First-principles data

ordered In<sub>0.5</sub>GaAl<sub>0.5</sub>O<sub>3</sub> (R3), R3 configuration, 23% heteroatomic pairs | r2SCAN (remark: doubtful: it includes the strain energy of another functional's geometry) | E − E(R3 order, 54% unlike pairs): 3.853 meV/atom
Sc2InAlO6 (R3), R3 order with 100% unlike pairs | SCAN (remark: doubtful: it includes the strain energy of another functional's geometry) | E − E(R3 order, 54% unlike pairs): 10.49 meV/atom